cubic niobium carbide (NbC) in #225, indium impurity atoms dissolved, rich limits from the elemental reference phases or the onset of spontaneous vacancy formation, neglecting secondary compound phases by optB86b-vdW on r2SCAN geometries (remark: not checked against measurements; this route is in doubt) -> equilibrium interstitial diffusion activation energy Q in the Nb-rich limit, measured from its lowest-energy site 10.55 eV, equilibrium interstitial diffusion activation energy Q in the C-rich limit, measured from its lowest-energy site 10.67 eV
diamond cubic Si in Fd-3m, Au on Si's site next to interstitial Fe, charge 0, spin 3/2, about Cs symmetry, nucleus: Si with 4 Si at 2.35 to 2.41 Å and 1 Fe at 2.64 Å, 2.64 Å from the atom with the most spin by HSE06 -> ∫(ρ↑ − ρ↓) dV over the atom's Voronoi cell 0.008 electrons, atomic s spin population ρ_s (PAW sphere) 0.002 electrons, local p-channel spin population (PAW-sphere projection) 0.005 electrons
interstitial C near the interface of amorphous Al2O3 on amorphous InGaZn4O7, 5.7 Å into the amorphous InGaZn4O7 from interface 2, bonded to 3 O at charge +4, bonded to 1 In + 2 O at charge +2 by TASK (remark: one site in one model; the glass itself may hold the carrier; includes a wider rearrangement of the stack; not converged with the cell's size; an unsure charge correction; its depth differs with its charge; the same calculation in HSE06 missed its lab check) -> defect level (+4/+2) above E_V of a-InGaZn4O7 1.99 eV
zinc-blende ZnTe, substitutional Mo on the Zn site by DD-RSH-CAM (remark: spin-orbit coupling matters here, and is left out; less sure for a partly filled d or f shell; a charge may not be stable) -> (2+/1+) charge transition level above the VBM 0.29 eV, (2+/1+) charge transition level below the CBM 2.52 eV, (1-/2-) charge transition level above the VBM 2.65 eV, (1-/2-) charge transition level below the CBM 0.15 eV
the reaction Al(C2H5)2* → Al(C2H5)* + C2H5* on Al-terminated Ni2Al3(10-11) by RPBE//rev-vdW-DF2 (remark: the saddle has no imaginary mode on a rigid slab) -> reaction barrier measured from the adsorbed reactant 0.00 eV
zinc-blende GaAs in F-43m, vacancy of As next to interstitial H, net spin 0 μB at charge +2 and 1 μB at charge +1, in a metastable form at charge +1 by DD-r2SCAN (remark: one charge is never the lowest (negative U); such values missed their lab check) -> reorganisation energy λ for q = +2, starting at the q = +1 equilibrium geometry 0.55 eV, S (q = +2, from the q = +1 geometry) 42, energy of the effective phonon mode at charge +2, 1D configuration coordinate for the +2/+1 transition 13 meV, reorganisation energy λ for q = +1, starting at the q = +2 equilibrium geometry 0.43 eV, S (q = +1, from the q = +2 geometry) 32, energy of the effective phonon mode at charge +1, 1D configuration coordinate for the +2/+1 transition 13 meV
TiBr4 on the Al-terminated (110) surface of Al3Ti precovered with 7.1 Br/nm², 1.4 nm² surface supercell by r2SCAN+rVV10//rev-vdW-DF2 (remark: the same calculation in rev-vdW-DF2 missed its lab check on clean surfaces; the surface itself rearranges; the layer has a lower arrangement that the search missed; may include a further rebuilding of the surface) -> chemisorption or physisorption energy (negative if bound) -0.47 eV
A-type lanthanum oxide, substitutional F on the O site neighboring substitutional Y on the La site, most favourable atomic arrangement for each defect charge by r²SCAN (remark: not checked against measurements) -> relaxation volume for q = +1, E_F at the VBM -4.1 Å^3, relaxation volume ΔV_rel of the +1 charge state, Fermi energy at the conduction band edge -3.8 Å^3, strain derivative of the defect formation energy, dE_f/dε, for biaxial tension in the (001) plane, q = +1, E_F at the VBM 58 meV/%, strain sensitivity of the defect formation energy under [100] uniaxial tensile stress, signed minimum over orientations (q = +1, Fermi level at VBM) 7 meV/%, max. dE_f/dε over orientations (uniaxial stress ∥ [100], tensile ε > 0, q = +1, E_F = E_VBM) 19 meV/%
gaseous ZnPh, name: phenylzinc by G0W0@ωB97X-D3(BJ)//ωB97X-D3(BJ) (remark: not checked against measurements) -> BE of occupied level 1 (levels counted from the highest, degeneracies grouped) 7.4 eV, BE of occupied level 2 (levels counted from the highest, degeneracies grouped) 9.1 eV, BE of occupied level 3 (levels counted from the highest, degeneracies grouped) 10.0 eV, BE of occupied level 4 (levels counted from the highest, degeneracies grouped) 10.8 eV, BE of occupied level 5 (levels counted from the highest, degeneracies grouped) 12.1 eV, BE of occupied level 6 (levels counted from the highest, degeneracies grouped) 12.4 eV
the reaction Hf(HN(CH3)2)(N(CH3)2)3(NH2)* → Hf(N(CH3)2)3(NH2)* + HN(CH3)2* on Hf/N-terminated HfN(100) by harmonic transition-state theory on r2SCAN+rVV10//rev-vdW-DF2 (remark: the same calculation in rev-vdW-DF2 missed its lab check on barriers) -> log10(k_1/s⁻¹), forward step, T = 200 °C 5.1, log10(k_1/s⁻¹), forward step, T = 300 °C 6.5, log10(k_1/s⁻¹), forward step, T = 400 °C 7.5, log10 of the site-normalized backward rate constant in s⁻¹ at unit coverages, 300 °C -1.6
α-AlF3(01-12), five-coordinated site, ligand transfer F* + AlCl(CH3)2 → Cl* + AlF(CH3)2, which hands Cl to a top Al atom (originally bonded to 5 F; already with 1 Cl in place of as many F), surface unit cell of 1.92 nm² by r2SCAN+rVV10 (remark: other bonds change too) -> zero-point correction to the adsorption energy before reaction 0.05 eV
hydroxylated m-HfO2(-111) slab with 2.3 singly coordinated and 2.3 bridge-bonded OH groups per nm² of surface, O atom (bonded to C; O-C 1.15 Å) of intact adsorbed Cr(CO)6, surface coverage 0.76 nm⁻² by PBEsol ΔSCF on r2SCAN+rVV10 geometries (remark: its lab check passed, but had no case like this; a bond of the surface opens) -> BE(O 1s) relative to E_vac of the surface prior to adsorption (single-line experimental calibration) 537.99 eV, O 1s BE shift from the substrate signal 2.64 eV
orthorhombic zirconium disilicide (ZrSi2) in #63, freestanding 1.73 nm thick membrane with (010) surface orientation, made, slab of 11 atomic planes cleaved to leave Si 2.14 Å above the underlying Zr plane on each face, conduction along [001] at 300 K by PBEsol on rescaled r2SCAN geometries (remark: not checked against measurements) -> G_ball/W 12.1 G₀/nm, ballistic conductance per unit cross-sectional area 0.547 ×10¹⁵ S/m², ballistic G/A as a fraction of the bulk value 1.45, fraction of bulk conductivity at the same constant scattering time 1.17
O vacancy near the interface of amorphous Al2O3 on monolayer WSe2, at a depth of 1.7 Å in amorphous Al2O3 from interface 1 by r2SCAN+rVV10 (remark: one site in one model; shallow levels aren't counted) -> stable net charge for a Fermi energy anywhere between the band edges of the WSe2 monolayer 0.00 e
ZrF4 (β polymorph), (-111) surface, ligand transfer F* + SiCl2(CH3)2 → Cl* + SiFCl(CH3)2, which hands Cl to a top Zr atom (originally bonded to 6 F), surface unit cell of 1.80 nm² by r2SCAN+rVV10 (remark: not checked against measurements) -> reactant adsorption energy before reaction (negative means binding) -0.70 eV, energy change of reaction, separated reactants to products after desorption -0.20 eV, reaction energy from the separated reactants to the adsorbed products, before desorption -0.73 eV, product desorption energy 0.53 eV
Al2O3 on the As-terminated In0.5Ga0.5As(001) surface, Ga atom (bonded to 1 O at 1.82 Å and 3 As at 2.50 to 2.61 Å; bonded to the added O; 2.5 Å into the In0.5Ga0.5As from the interface) at an As dangling bond (backed by one As, one Ga and one In) with O in place of the As (charge -2; 1.6 Å into the In0.5Ga0.5As from the interface) in a stack by r2SCAN ΔSCF on HSE06 geometries (remark: atoms' shifts narrowly missed their lab check; one small model of the interface; the alloy is an ordered stand-in; includes a wider rearrangement of the stack) -> Ga 2p binding energy shift with respect to the same atom without the defect -0.79 eV
Σ = 5 (310) symmetric tilt boundary about [001] in fcc copper decorated with substitutional tantalum, tantalum at an areal density of one atom per 0.20 nm² of interface, tensile loading normal to the interface at 0 K, no transverse strain allowed, 40-site bicrystal with a minimum width of 3.6 Å and interfaces 12 Å apart by r²SCAN (remark: not checked against measurements; usually a few % past an instability) -> ideal tensile strength (ITS, max. normal stress) 22.3 GPa
reaction Rh(CH2CHCHCH2)(Cp)* → Rh(cyclo[CCHCHCHCH])(CH2CHCHCH2)* + H* on Rh(111) precovered with 12.7 H per nm², 1.57 nm² surface supercell by r2SCAN+rVV10//rev-vdW-DF2 (remark: the same calculation in rev-vdW-DF2 missed its lab check on clean surfaces' barriers; the barrier may be too high, as the path starts above the reactants' lowest state; the slab's lower magnetic state isn't used) -> transition-state energy referenced to the vapour-phase reactant -0.73 eV, transition-state destabilization relative to the clean surface, both energies referenced to the gas (positive = less stable) 2.02 eV
the aqueous oxidation of the Ge-H bond of GeH(SiH3)2-H (a cluster model of SiGe) by H2O2 with HCl, 3 further explicit waters, etchant at 1 mol/L, its parts already together, one-step oxidation by LC-ωPBE-D3(BJ)/SMD//B3LYP-D4 (remark: this method missed its lab check; B3LYP-D4 and ωB97M-V disagree, so the saddle may be misplaced; ωB97M-V's barriers for Ge and SiGe are far above those from measured etch rates) -> largest free energy barrier at 25 °C measured from the reactants or any preceding minimum 149.6 kJ mol⁻¹, log10(k_Eyring/s⁻¹) per bond at 25 °C with 1 mol/L pre-associated etchant -13.4
cubic Al4Sb3As in #215, substitutional La on the Al site, ordered phase of the alloy, optimal growth conditions for incorporation, chemical potentials of -2.54 eV (La) and 0 eV (Al) relative to their elemental references by r2SCAN+rVV10 with HSE06 band edges (remark: not converged with the cell's size; the defect may not keep this charge in a larger cell; not checked against measurements) -> defect formation energy of the -1 charge state for E_F at the valence band edge 4.25 eV
amorphous Al2O3 between Mo(110) electrodes with 6.2 more O per nm², Mo atom (bonded to 1 O at 2.10 Å, 1 C at 2.28 Å and 8 Mo at 2.61 to 3.26 Å; bonded to the added C; in the electrode's outer plane) at C on O's site (0.9 Å outside the electrode's outer plane) in a stack by LAK ΔSCF on r2SCAN geometries (remark: atoms' shifts narrowly missed their lab check; one small model of the interface; the stack has a lower, rebuilt form; includes a wider rearrangement of the stack; atoms move off their sites) -> Mo 3d5/2 BE (vs. E_F, calibrated to one measured line) 228.13 eV, Mo 3d core-level shift (CLS) referenced to the mean binding energy within the electrode in the absence of the defect 0.01 eV
tetragonal copper dialuminide (CuAl2) in #140, freestanding 3.11 nm thick membrane with (110) surface orientation, made, 29-layer slab, Al-terminated on both sides, outermost Al–Al interlayer spacing 1.35 Å before relaxation, ordered H adlayer on the top surface at 4.9 atoms/nm² by PBEsol on rescaled r2SCAN geometries (remark: not checked against measurements) -> hydrogen adsorption energy ΔE_ads per adatom (referenced to ½ H2, negative if favorable, without zero-point correction) -0.37 eV
HfZrO4 in Pc, Sc on Hf's site next to a vacancy of O, on the O site with 2 Hf + 1 Zr neighbours at a mean 2.11 Å, net spin 0 μB at charge +1 and 1 μB at charge 0 by r2SCAN + one-dimensional multiphonon theory with HSE06 coupling (remark: from an extrapolated curve; near or past the s-wave limit, so it only shows fast capture; such values missed their lab check badly, and real capture can be far faster) -> electron capture cross section by direct multiphonon emission at 300 K for the defect in charge state +1 1.6e-13 cm²
adsorbate-free monoclinic ZrO2(-111), band of the Si-O stretch of O bonded to Si and two Zr (mixed with the skeletal bend at Si bonded to three C and O; one mode per cell) at the reacting site after the step SiMe3(NMe2) → SiMe3* + NMe2*, 1.3 nm² supercell by PBEsol (remark: not checked against measurements; the product may have lower forms; rough, from few k-points) -> in-plane IR intensity per cell (x + y) 41 km/mol
theta-alumina in #12, substitutional Hf on the Al site neighboring substitutional Si on the Al site, charge +1, spin 1/2, on the Al site with 4 O at a mean 1.77 Å and the Al site with 6 O at a mean 1.93 Å, about Cs symmetry, nucleus: O with 3 Al at 1.78 to 1.84 Å, 3.14 Å from the atom with the most spin by HSE06 (remark: this charge is never the stable one) -> oxygen-17 hyperfine interaction tensor eigenvalue closest to zero -90.2 MHz, ¹⁷O HFC principal value A_ii (second largest in magnitude) -91.3 MHz, principal component of A(¹⁷O) with the largest absolute value -120 MHz, core-polarization contribution to the ¹⁷O isotropic hyperfine coupling constant 5.93 MHz
HCOOH adsorbed on C6H6-precovered Mo(110) with 1.7 C6H6 per nm², 1.75 nm² surface supercell by RPBE//rev-vdW-DF2 (remark: the same calculation in rev-vdW-DF2 missed its lab check on clean surfaces) -> chemisorption or physisorption energy (negative if bound) -0.55 eV
zinc-blende SiGe, substitutional P on the Ge site, an ordered alloy, charge +1, Td symmetry, local vibrational mode: the 2nd highest of 2, degenerate, in a phonon gap by PBEsol at r2SCAN's lattice (remark: its lab check passed, but had no case like this) -> harmonic frequency calculated in the 64-atom host supercell with one k-point 243 1/cm
a free-standing (101) film of 6 cation layers cut from tetragonal (P42/nmc) HfO2, indexed on a 3.6 × 3.6 × 5.2 Å cell, with 2 H2O taken up on each face, doped with 1 La for Hf and 1 interstitial H per 45 Å² cell, dopants in the middle layers by r2SCAN on r2SCAN+rVV10 geometries (remark: not checked against measurements; sensitive to the arrangement of H; its sign can depend on which middle layer the dopants took) -> doping-induced shift in the vacuum-level offset (high-E_vac side minus low-E_vac side, as assigned before doping) 0.78 eV
cubic ruthenium (Ru) in #225, Cd_Ru at the (111) CTB by r²SCAN -> Q_Bader(Cd), site nearest the fault plane 0.26 e, d_min(Cd–X) at the site nearest the fault plane, X = any neighboring atom 2.716 angstrom, net atomic charge of Cd from Bader analysis, far from the fault 0.25 e, shortest interatomic distance to Cd at a site far from the fault 2.762 angstrom, ΔV_rel at a site remote from the fault plane 5.6 Å^3
amorphous ternary oxide containing indium and gallium in a mole ratio of 1 to 1, O atom (bonded to 1 In and 2 Ga; 3.58 Å from the defect) at an O vacancy (charge +2; the missing O was bonded to 1 In and 2 Ga; nearest metals Ga at 1.8 Å, In at 1.9 Å, Ga at 2.9 Å, Ga at 3.2 Å and In at 3.7 Å) by LAK on r2SCAN geometries (remark: such values missed their lab check; a learned potential made the glass) -> NQCC C_Q for ¹⁷O 3.90 MHz
wurtzite aluminum nitride in #186, substitutional Re on the Al site, total spin moment of 2 μB in the +2 charge state and 1 μB in the +1 charge state by r²SCAN (remark: such barriers missed their lab check, and real ones can be far lower) -> E_b (Marcus), electron capture, q = +2 1.79 eV, classical thermal barrier for hole capture from the 1D configuration-coordinate model, starting charge state +1 0.60 eV, E_b (Marcus), hole capture, q = +1 0.51 eV
gaseous GaMe2(NC4H8), name: dimethyl(pyrrolidino)gallium by binary-encounter-Bethe (BEB) theory on G0W0 levels//ωB97X-D3(BJ) (remark: not checked against measurements) -> electron-impact total ionization cross section (TICS) at 70 eV 23.4 Å², electron-impact total ionization cross section (TICS) at 100 eV 22.7 Å², electron-impact total ionization cross section (TICS) at 200 eV 18.2 Å², electron-impact total ionization cross section (TICS) at 500 eV 10.9 Å², electron-impact total ionization cross section (TICS) at 1000 eV 6.68 Å²